DFT results

Within DFT (r2SCAN), an O vacancy in amorphous In-Ga-Zn oxide (In:Ga:Zn = 4:2:3) (mean over O sites bonded to 2 Ga + 1 Zn) (remark: a learned potential made the glass; not checked against measurements) is found to have an energy relative to the average O site (charge +2) of 0.38 eV.
Within DFT (r2SCAN), oxygen vacancy in amorphous In–Ga–Zn–O (In:Ga:Zn = 5:1:6) (average over O sites having 4 Zn–O bonds) (remark: a learned potential made the glass; not checked against measurements) is found to have an energy relative to the average O site (charge +2) of -0.06 eV.